Simulation summary

* the reaction Si2Cl6* → 2 SiCl3* on Si-terminated CoSi2(111) precovered with 0.7 iPr-dad per nm², 1.49 nm² cell, iPr-dad: 1,4-diisopropyl-1,4-diazabutadiene: harmonic transition-state theory on RPBE//rev-vdW-DF2 (remark: only an estimate, as no saddle converged; may be too fast, as any rise to the separated fragments isn't counted; the reactant is unbound in this method, so this means little) log10 of the forward rate constant in s⁻¹ (200 °C) -12.5, log10 of the forward rate constant in s⁻¹ (300 °C) -8.2, log10 of the forward rate constant in s⁻¹ (400 °C) -5.1
* reaction AlH2(Cp)* → AlH(Cp)* + H* on Al-terminated Ni2Al3(10-11): harmonic transition-state theory on RPBE//rev-vdW-DF2 (remark: an adsorbate's ring lies on the surface, and has nearly left its metal) log10 of the forward rate constant in s⁻¹ (200 °C) 13.0, log10 of the forward rate constant in s⁻¹ (300 °C) 13.1, log10 of the forward rate constant in s⁻¹ (400 °C) 13.1
* decomposition of adsorbed CHCHCO to adsorbed C₂H₂ and adsorbed CO on the Ir(100) surface: harmonic transition-state theory on r2SCAN+rVV10//rev-vdW-DF2 (remark: the same calculation in rev-vdW-DF2 missed its lab check on barriers) log10 of the forward rate constant in s⁻¹ (200 °C) 12.5, log10 of the forward rate constant in s⁻¹ (300 °C) 12.6, log10 of the forward rate constant in s⁻¹ (400 °C) 12.6, log10 of the backward rate constant in s⁻¹ (300 °C, per site at unit coverages) -2.2
* BH₃* → BH₂* + H* on Mo(110) precovered with 6.2 I/nm², in-plane cell area 1.12 nm²: harmonic transition-state theory on RPBE//rev-vdW-DF2 log10 of the forward rate constant in s⁻¹ (200 °C) 12.3, log10 of the forward rate constant in s⁻¹ (300 °C) 12.5, log10 of the forward rate constant in s⁻¹ (400 °C) 12.6, log10 of the backward rate constant in s⁻¹ (300 °C, per site at unit coverages) 8.9
* elementary step Rh(CH₂CHCH₂)(CO)₂* → Rh(CH₂CHCH₂)(CO)* + CO* on Rh(111) at an H precoverage of 9.9 nm⁻², in-plane cell area 1.01 nm²: harmonic transition-state theory on RPBE//rev-vdW-DF2 (remark: may be too fast, as any rise to the separated fragments isn't counted) log10 of the forward rate constant in s⁻¹ (200 °C) 11.1, log10 of the forward rate constant in s⁻¹ (300 °C) 11.3, log10 of the forward rate constant in s⁻¹ (400 °C) 11.5, log10 of the reaction probability per collision from the gas (300 °C, if the layer doesn't block it) 0.0
* AlCl₂F* → AlClF* + Cl* step on Al-terminated D0₂₃-ZrAl₃(110): harmonic transition-state theory on r2SCAN+rVV10//rev-vdW-DF2 (remark: the same calculation in rev-vdW-DF2 missed its lab check on barriers) log10 of the forward rate constant in s⁻¹ (200 °C) 10.3, log10 of the forward rate constant in s⁻¹ (300 °C) 10.7, log10 of the forward rate constant in s⁻¹ (400 °C) 11.0, log10 of the backward rate constant in s⁻¹ (300 °C, per site at unit coverages) 11.3, log10 of the reaction probability per collision from the gas (300 °C) 0.0
* the reaction N2H4* + Cl* → NH2NH* + HCl* on Ru(0001) precovered with 5.9 Cl per nm², 1.02 nm² cell: harmonic transition-state theory on r2SCAN+rVV10//rev-vdW-DF2 (remark: the same calculation in rev-vdW-DF2 missed its lab check on clean surfaces' barriers) log10 of the forward rate constant in s⁻¹ (200 °C, per site at unit coverages) -5.7, log10 of the forward rate constant in s⁻¹ (300 °C, per site at unit coverages) -2.4, log10 of the forward rate constant in s⁻¹ (400 °C, per site at unit coverages) 0.0, log10 of the backward rate constant in s⁻¹ (300 °C, per site at unit coverages) 5.8
* the reaction CHCCHCHC* → CCHCHCC* + H* on Al/Cu-terminated η2-CuAl(001) (axes b < c < a): harmonic transition-state theory on r2SCAN+rVV10//rev-vdW-DF2 (remark: the same calculation in rev-vdW-DF2 missed its lab check on barriers) log10 of the forward rate constant in s⁻¹ (200 °C) 2.0, log10 of the forward rate constant in s⁻¹ (300 °C) 4.0, log10 of the forward rate constant in s⁻¹ (400 °C) 5.4, log10 of the backward rate constant in s⁻¹ (300 °C, per site at unit coverages) 5.4
* reaction HfCpCl3* + Si* → HfCpCl2* + SiCl* on Si-terminated HfSi(210) (axes b < c < a): harmonic transition-state theory on optB88-vdW//rev-vdW-DF2 (remark: the same calculation in rev-vdW-DF2 missed its lab check on barriers; no saddle, and the path may rise further) log10 of the forward rate constant in s⁻¹ (200 °C, per site at unit coverages) 4.6, log10 of the forward rate constant in s⁻¹ (300 °C, per site at unit coverages) 6.0, log10 of the forward rate constant in s⁻¹ (400 °C, per site at unit coverages) 7.1, log10 of the backward rate constant in s⁻¹ (300 °C, per site at unit coverages) 6.5
* CH₃N(CH₂)CH₃* → CH₃N(CH)CH₃* + H* on Al/Cu-terminated θ-CuAl₂(101): harmonic transition-state theory on r2SCAN+rVV10//rev-vdW-DF2 (remark: the same calculation in rev-vdW-DF2 missed its lab check on barriers) log10 of the forward rate constant in s⁻¹ (200 °C) 3.7, log10 of the forward rate constant in s⁻¹ (300 °C) 5.6, log10 of the forward rate constant in s⁻¹ (400 °C) 7.0, log10 of the backward rate constant in s⁻¹ (300 °C, per site at unit coverages) 8.5
* reaction Ru(Me-amd)* → Ru(CH3NC(CH3)NCH2)* + H* on Al/Ru-terminated RuAl(110), Me-amd: N,N'-dimethylacetamidinate: harmonic transition-state theory on r2SCAN+rVV10//rev-vdW-DF2 (remark: the same calculation in rev-vdW-DF2 missed its lab check on barriers; the slab's lower magnetic state isn't used) log10 of the forward rate constant in s⁻¹ (200 °C) 7.3, log10 of the forward rate constant in s⁻¹ (300 °C) 7.8, log10 of the forward rate constant in s⁻¹ (400 °C) 8.2, log10 of the backward rate constant in s⁻¹ (300 °C, per site at unit coverages) 2.9
* decomposition of chemisorbed or physisorbed CH₂C(CH₂)NH to surface-bound CH₂C(CH₂)N and H on Hf/N-terminated HfN(100): harmonic transition-state theory on optB88-vdW//rev-vdW-DF2 (remark: the same calculation in rev-vdW-DF2 missed its lab check on barriers) log10 of the forward rate constant in s⁻¹ (200 °C) -0.9, log10 of the forward rate constant in s⁻¹ (300 °C) 1.5, log10 of the forward rate constant in s⁻¹ (400 °C) 3.2, log10 of the backward rate constant in s⁻¹ (300 °C, per site at unit coverages) 0.7